At the HSE06 level, the point defect Nb_i in silicon-I (charge +2, spin 3/2, about Td symmetry, nucleus: Si with 4 Si at 2.35 to 2.36 Å, 5.96 Å from the atom with the most spin, mean of 12 alike) (remark: sensitive to the k-mesh; the isotropic part lacks core polarization) shows an isotropic ²⁹Si hyperfine parameter A_iso of -1.80 MHz and an anisotropic ²⁹Si hyperfine constant b (A∥ = a + 2b) of -0.32 MHz.